r²SCAN gives Bi4Cu3V2O14 [P-1] a formation energy of -1.6 eV/atom. HSE06 predicts that C8H8Br2N4O2Re [C2/c] has a theoretical Eg (direct) of 1.29 eV. r²SCAN gives tetragonal Sr2MgCu2 [P4/mbm] a Sr-4d N(EF) per eV per Sr atom of 0.80 and a Cu-3d N(EF) per eV per Cu atom of 0.053. r2SCAN+rVV10 predicts that orthorhombic CsNaVSe3 [Cmcm] has an E_hull of 37 meV/atom, a crystal binding energy relative to isolated atoms of 3.67 eV/atom and a theoretical density of 4.23 g cm⁻³.